Computed values

Compound & Symmetry & System & Method & Result \\
\hline
Co$_3$Al$_3$Si & R$\bar{3}$m & Si$_{\mathrm{i}}^{×}$ defect, supercell of 28 atoms & PBEsol+DMFT & largest lasting moment of a d shell in the paramagnet 0.220 μB; largest instantaneous moment of a d shell 1.331 μB \\
NiTaO4 & I41md & (110) surface, 9.3 Å film & PBEsol+DMFT & largest lasting moment of a d shell in the paramagnet 1.025 μB; largest instantaneous moment of a d shell 1.379 μB \\
Co$_5$Ag$_3$ & P3m1 & Zn$_{\mathrm{Co}}$ defect (site 5 of 5), 20% Zn doping & PBEsol+DMFT & largest lasting moment of a d shell in the paramagnet 1.192 μB; largest instantaneous moment of a d shell 1.746 μB \\
LiVTiSe$_4$ & Cm & (010) facet, 6.9 Å thin film & PBEsol+DMFT & largest lasting moment of a d shell in the paramagnet 2.289 μB; largest instantaneous moment of a d shell 2.657 μB \\
PdSbF$_6$ & Fm$\bar{3}$m & - & PBEsol+DMFT & largest lasting moment of a d shell in the paramagnet 1.696 μB; largest instantaneous moment of a d shell 1.829 μB \\
La$_3$Co$_2$Ni$_4$ & C2/m & (010) facet, 4.0 Å thin film & PBEsol+DMFT & largest lasting moment of a d shell in the paramagnet 1.145 μB; largest instantaneous moment of a d shell 1.688 μB; mass enhancement of the quasiparticles 2.680 \\
Fe$_2$CoSn & F$\bar{4}$3m & - & PBEsol+DMFT & largest lasting moment of a d shell in the paramagnet 2.524 μB; largest instantaneous moment of a d shell 2.730 μB \\
ScNbGe & - & slab cut parallel to the (001) plane, approximately 7 Å thick, indexed in the ordered unit cell, with As on the outermost Sc sites & PBEsol+DMFT & largest lasting moment of a d shell in the paramagnet 0.048 μB; largest instantaneous moment of a d shell 1.677 μB; mass enhancement of the quasiparticles 1.057 \\
W$_2$Cr$_2$CN$_3$ & P$\bar{6}$m2 & V$_{\mathrm{C}}^{×}$ defect, supercell of 32 atoms & PBEsol+DMFT & largest lasting moment of a d shell in the paramagnet 0.392 μB; largest instantaneous moment of a d shell 2.016 μB \\
NaFeP & P4/nmm & (101) facet, 16.4 Å thin film & PBEsol+DMFT & largest lasting moment of a d shell in the paramagnet 1.409 μB; largest instantaneous moment of a d shell 2.050 μB; mass enhancement of the quasiparticles 2.623 \\
Cr4AlGeC2 & P-6m2 & - & PBEsol+DMFT & largest lasting moment of a d shell in the paramagnet 0.421 μB; largest instantaneous moment of a d shell 1.953 μB; mass enhancement of the quasiparticles 1.395 \\
MgVN$_2$ & R$\bar{3}$m & (11$\bar{2}$0) facet, 4.3 Å thin film & PBEsol+DMFT & largest lasting moment of a d shell in the paramagnet 0.691 μB; largest instantaneous moment of a d shell 1.712 μB; mass enhancement of the quasiparticles 1.657 \\
KNaMoO$_2$F$_4$ & P4/nmm & (100) facet, 6.0 Å thin film & PBEsol+DMFT & largest lasting moment of a d shell in the paramagnet 0.000 μB; largest instantaneous moment of a d shell 1.468 μB \\
MnNi$_6$Zn & P4/mmm & Ni$_{\mathrm{Mn}}^{×}$ defect, supercell of 32 atoms & PBEsol+DMFT & largest lasting moment of a d shell in the paramagnet 3.429 μB; largest instantaneous moment of a d shell 3.615 μB \\
Ba$_2$V$_3$O$_9$ & P2$_1$ & Cl$_{\mathrm{O}}$ defect (site 9 of 9), 1/18 substitution & PBEsol+DMFT & largest lasting moment of a d shell in the paramagnet 1.912 μB; largest instantaneous moment of a d shell 2.165 μB \\
CuRh$_2$O$_4$ & Fd$\bar{3}$m & - & PBEsol+DMFT & largest lasting moment of a d shell in the paramagnet 0.000 μB; largest instantaneous moment of a d shell 0.197 μB \\
delafossite copper aluminum oxide & R$\bar{3}$m & Pd$_{\mathrm{Cu}}$ defect, 1/16 substitution & PBEsol+DMFT & largest lasting moment of a d shell in the paramagnet 0.438 μB; largest instantaneous moment of a d shell 0.815 μB \\
Ta$_2$WMn & Fm$\bar{3}$m & (110) facet, 4.4 Å thin film & PBEsol+DMFT & largest lasting moment of a d shell in the paramagnet 0.666 μB; largest instantaneous moment of a d shell 2.122 μB; mass enhancement of the quasiparticles 1.261 \\
CsCl-type RhIn & Pm-3m & Si substituting for In, 6.25% Si & PBEsol+DMFT & largest lasting moment of a d shell in the paramagnet 0.105 μB; largest instantaneous moment of a d shell 1.151 μB \\
MgPt$_4$Ni$_3$Pd & Fmm2 & - & PBEsol+DMFT & largest lasting moment of a d shell in the paramagnet 0.346 μB; largest instantaneous moment of a d shell 1.041 μB; mass enhancement of the quasiparticles 1.648 \\
rock-salt niobium carbide & Fm$\bar{3}$m & Cr$_{\mathrm{Nb}}$ defect, 1/16 substitution & PBEsol+DMFT & largest lasting moment of a d shell in the paramagnet 1.464 μB; largest instantaneous moment of a d shell 2.368 μB \\
RhCu$_2$Al$_3$ & P4/mmm & Si$_{\mathrm{Al}}$ defect (next to 6 Al, 4 Cu and 4 Rh), 1/12 substitution & PBEsol+DMFT & largest lasting moment of a d shell in the paramagnet 0.065 μB; largest instantaneous moment of a d shell 1.083 μB \\
Fe$_5$Si & P$\bar{3}$m1 & (11$\bar{2}$0) facet, 3.9 Å thin film & PBEsol+DMFT & largest lasting moment of a d shell in the paramagnet 2.167 μB; largest instantaneous moment of a d shell 2.543 μB \\
Fe4CoGa2 & R-3m & (0001) surface, 11.6 Å film & PBEsol+DMFT & largest lasting moment of a d shell in the paramagnet 2.555 μB; largest instantaneous moment of a d shell 2.755 μB \\
MnIr$_8$ & I4/mmm & Fe$_{\mathrm{Ir}}$ defect (next to 10 Ir and 2 Mn), 1/24 substitution & PBEsol+DMFT & largest lasting moment of a d shell in the paramagnet 1.217 μB; largest instantaneous moment of a d shell 2.391 μB \\
MnAu$_3$ & - & slab cut parallel to the (0001) plane, approx. thickness 9 Å, Pt instead of the outermost Au & PBEsol+DMFT & largest lasting moment of a d shell in the paramagnet 4.204 μB; largest instantaneous moment of a d shell 4.270 μB \\
Ag$_2$CdSnSSe$_3$ & Cm & Cr$_{\mathrm{Sn}}$ defect, 1/4 substitution & PBEsol+DMFT & largest lasting moment of a d shell in the paramagnet 2.426 μB; largest instantaneous moment of a d shell 2.830 μB \\
fcc Fe & Fm-3m & Zn substituting for Fe, 1 in 27 & PBEsol+DMFT & largest lasting moment of a d shell in the paramagnet 1.731 μB; largest instantaneous moment of a d shell 2.387 μB \\
MoO2Cl2 & - & F substituting for O (site 2 of 2) in a sheet, 1 in 8 & PBEsol+DMFT & largest lasting moment of a d shell in the paramagnet 0.365 μB; largest instantaneous moment of a d shell 1.617 μB \\
trinickel silicide & P6$_3$/mmc & - & PBEsol+DMFT & largest lasting moment of a d shell in the paramagnet 0.068 μB; largest instantaneous moment of a d shell 0.996 μB \\
CoNi$_5$Cu$_4$ & P4/mmm & Zn$_{\mathrm{Cu}}$ defect (site 2 of 2), 12.5% Zn doping & PBEsol+DMFT & largest lasting moment of a d shell in the paramagnet 1.106 μB; largest instantaneous moment of a d shell 1.685 μB \\
germanium & P$\bar{3}$m1 & vanadium substitutional, 1/36 substitution & PBEsol+DMFT & largest lasting moment of a d shell in the paramagnet 3.043 μB; largest instantaneous moment of a d shell 3.340 μB \\